{"compound": "InAlSi2Te6", "space_group": "P312, No. 149", "method": "HSE06+D3", "mean atomic volume [Å³ per atom]": 30.4}
{"compound": "Hg2Zn2SSe3", "space_group": "P3m1, No. 156", "method": "HSE06", "computed Eg (direct) [eV]": 0.799}
{"compound": "MoCu2O4", "space_group": "Fd-3m, No. 227", "method": "LDA+U", "computed Eg (direct) [eV]": 1.794}
{"compound": "Ag3InGa2Se6", "space_group": "C2/m", "system": "+4.5% uniaxial strain along [100]", "method": "PET-MAD-S 1.6 (machine-learned potential)", "mean atomic volume [Å³ per atom]": 21.4}
{"compound": "CuNi5Sb2", "space_group": "R-3m, No. 166", "method": "HSE06", "computed band gap Eg [eV]": 0.00}
{"compound": "Ag5SbTe4", "space_group": "C2/m, No. 12", "method": "PET-MAD-S 1.6 (machine-learned potential)", "heat of formation [eV atom⁻¹]": -0.02}
{"compound": "Zn5MgS6", "space_group": "C222, No. 21", "method": "PBEsol", "static εr": 8.6}
{"compound": "Co3Ti5", "space_group": "P4/mmm, No. 123", "method": "PBEsol", "computed band gap Eg [eV]": 0.00}
{"compound": "C24H15BiF6O8S8", "space_group": "P-1", "method": "SevenNet-l3i5+D3(BJ) (machine-learned potential)", "B0 [GPa]": 13}
{"compound": "RhLaCd2", "space_group": "Cmcm, No. 63", "system": "+3% uniaxial strain along [010]", "method": "r²SCAN", "cell length a [Å]": 4.305, "unit-cell edge length b [Å]": 10.12, "unit-cell edge length c [Å]": 8.476, "calculated density [g/cm3]": 8.390, "average nearest-neighbor distance [Å]": 2.707, "minimum first-shell coordination distance d_min of Rh [Å]": 2.588}
{"compound": "In2Cu2Pd3", "space_group": "R-3m, No. 166", "system": "+0.5% biaxial strain in the (0001) plane", "method": "r2SCAN+SOC", "DOS within ~0.2 eV of EF [states/eV per atom]": 0.343}
{"compound": "Sc2S", "space_group": "P63mc", "system": "at 2 GPa", "method": "r²SCAN", "relative change in volume ΔV/V0 [%]": -2.390}
{"compound": "WZnS4", "space_group": "C2/c, No. 15", "method": "r2SCAN+rVV10", "heat of formation [eV atom⁻¹]": -0.53}
{"compound": "Al2Mg3SiO8", "space_group": "Cm, No. 8", "system": "+1% biaxial strain in the (010) plane, other dimensions held", "method": "PBEsol", "me* [mₑ]": 0.35}
{"compound": "Ni5Co6Ir", "space_group": "Cmmm, No. 65", "system": "+3% uniaxial strain along [001]", "method": "PBEsol", "DOS within ~0.4 eV of EF [states/eV per atom]": 1.208, "spin polarization ratio near the Fermi energy [%]": -49.87, "highest spin moment of any atom [μ_B]": 1.724, "energy difference ΔE with respect to the unstrained lattice [meV atom⁻¹]": 6.431, "uniaxial stress (+ tensile, − compressive) [GPa]": 6.700}
{"compound": "C6Cl2N2S4", "space_group": "P2_1/c, No. 14", "system": "at 4 GPa", "method": "HSE06+D3(BJ)", "computed Eg (direct) [eV]": 1.244}
{"compound": "ZnRuBa2O6", "space_group": "Fm-3m, No. 225", "method": "HSE06", "remark": "not the ground state; doubtful", "computed band gap Eg [eV]": 0.59}
{"compound": "Bi2AlGa", "space_group": "Fdd2, No. 43", "method": "MACE-MPA-0 (machine-learned potential)", "mean atomic volume [Å³ per atom]": 32.8}
{"compound": "Ir2Co3PtAl2", "space_group": "Pmmm", "system": "+1% biaxial strain in the (001) plane", "method": "PBEsol+DMFT", "largest persistent d-electron local moment in the paramagnet [μ_B]": 0.764, "highest instantaneous on-site magnetic moment of the d electrons [μ_B]": 1.617, "QP mass enhancement": 1.829}
{"compound": "CrRbI3", "space_group": "C2/m, No. 12", "method": "HSE06", "highest spin moment of any atom [μ_B]": 3.774}
{"compound": "GaCoAu4", "space_group": "Cmmm, No. 65", "method": "PBEsol", "mean atomic volume [Å³ per atom]": 15.5}
{"compound": "CrAgCuO4", "space_group": "I-4, No. 82", "method": "HSE06", "mean atomic volume [Å³ per atom]": 15.5}
{"compound": "Pd5Ir3", "space_group": "Cmmm, No. 65", "method": "r²SCAN", "mean atomic volume [Å³ per atom]": 14.6}
{"compound": "eta-Sn4Au", "space_group": "Ccce, No. 68", "system": "+2.4% uniaxial strain along [100]", "method": "PBEsol", "remark": "doubtful", "energy difference ΔE with respect to the unstrained lattice [meV atom⁻¹]": 2.282}